DFT results

Task: estimate the r2SCAN meta-GGA result for BCSi<sub>2</sub>Ti<sub>6</sub> (space group C2/m, No. 12).
Answer: lattice constant a 10.34 Å, cell parameter along the b axis 3.222 Å, c-axis lattice parameter 8.342 Å, crystal density 4.377 g/cm3, ⟨d<sub>NN</sub>⟩ 2.239 Å and ∠(a, c) of the conventional cell 90.15 °